Calculated properties

[LDA] Sb4S3Te3 (C2/m): volume = 27.0 Å³ per atom
[PET-OMat-S (machine-learned potential)] CaMnCoP2 (I-4m2, tetragonal): volume = 14.8 Å³ per atom
[PBEsol] CaPbHf2O6 (Pmm2, orthorhombic): volume = 13.8 Å³ per atom
[MACE-MPA-0 (machine-learned potential)] Y4S3O3 (Pnc2): volume = 20.8 Å³ per atom
[PET-OMAD-S+D3(BJ) (machine-learned potential)] CdZnCl2Br2 (Cm): volume = 23.4 Å³ per atom
[PBEsol] InGa3As3Bi (Amm2): volume = 26.1 Å³ per atom
[r2SCAN] Sn4TeS3 (Pm-3m): volume = 26.6 Å³ per atom
[PBEsol] ordered Cd0.2Zn0.8S (R3m, rhombohedral): volume = 20.3 Å³ per atom
[r2SCAN] ordered Sn0.75Ge0.25 (P-4m2, tetragonal): volume = 32.0 Å³ per atom
[PBEsol] ordered ZnSe0.75S0.25 (P-43m, cubic): volume = 21.6 Å³ per atom
[PBE+D3(BJ)] Bi2Sb2S3Te2Se (Cm): volume = 27.0 Å³ per atom
[PET-OMat-S (machine-learned potential)] Fe3Ni (Cmmm): volume = 11.4 Å³ per atom